{"formula": "ZnSe", "sg": "P63/mmc", "xc": "PW91", "energy relative to the zinc blende structure [meV/atom]": 323.2}
{"formula": "wurtzite SiC", "case": "initial structure: wurtzite", "xc": "PET-MAD-S 1.6+D3(BJ) (machine-learned potential)", "energy relative to the zinc blende structure [meV/atom]": 13.01}
{"formula": "hexagonal CdTe", "xc": "rSCAN", "remark": "doubtful: it includes the strain energy of another functional's geometry", "energy relative to the zinc blende structure [meV/atom]": 3.23}
{"formula": "BN", "sg": "P63/mmc", "xc": "LDA", "remark": "doubtful: it includes the strain energy of another functional's geometry", "energy relative to the zinc blende structure [meV/atom]": 1742}
{"formula": "wurtzite BP", "xc": "SevenNet-l3i5 (machine-learned potential)", "energy relative to the zinc blende structure [meV/atom]": 4.12}